Simulation summary

2H-CuScO2 [P63/mmc] | PBEsol | calculated electronic band gap 2.3 eV [lab value: CuScO2 (phase not stated): optical gap 3.3 eV]
Fe2AlO4 spinel [Fd-3m], (100) surface | r2SCAN (remark: on (100), next to Fe and O) | activation barrier E_a for H₂(ads) dissociation calculated with the r2SCAN functional 0.45 eV | kinetic barrier to dissociative adsorption of H₂ gas with the r2SCAN meta-GGA 0.283 eV | E_FS(H₂ dissociation, adjacent fragments, r²SCAN) 0.20 eV | H₂ dissociation TS energy (r2SCAN) 0.28 eV
AgZn₂AlTe₄(110) [I-42m], against: ZnTe | r2SCAN+rVV10 | IE (semilocal DFT) 5.39 eV | electron affinity χ from a semilocal functional 3.78 eV
ZnTi₆N₄ [Cmcm] | revTPSS | atomic volume 11 Å^3/atom
BaLuCuS₃ [Cmcm] | r2SCAN | atomic volume 23 Å^3/atom
Mn2Ni [Pnma] | r2SCAN+rVV10 | largest atom-resolved magnetic moment 3.52 μ_B | magnetisation μ_0M 0.00 T | Fermi-level spin polarization magnitude 0.00 % | energetic preference for ferromagnetism over the lowest-lying alternative ordering -99 meV per magnetic atom
Ag8Hg4Ge3VO16 [Cm] | r2SCAN | atomic volume 15 Å^3/atom
Zn₂VO₄(001) [Imma] | r2SCAN | surface energy σ 0.7 J/m^2